First-principles data

formula  system  method  remark  local s spin magnetization inside the PAW sphere [electrons]  p spin population ρp inside the atom's PAW sphere [electrons]
amorphous InGaZnO4 (cooled at 3 K/ps)  O atom (neighbours Ga at 1.81 Å (which has 4 O), Zn at 1.97 Å (5 O), In at 2.05 Å (4 O); 3.57 Å from the defect) at an O vacancy holding one H (charge 0; as H on metal; the missing O was bonded to 2 In, 1 Ga and 1 Zn; nearest metals In at 1.6 Å, Ga at 2.3 Å, Zn at 2.3 Å, In at 2.4 Å and Ga at 3.4 Å)  r2SCAN meta-GGA  a learned potential made the glass; it may ionize in a larger cell; this form is never the stable one in HSE06  0.006  0.057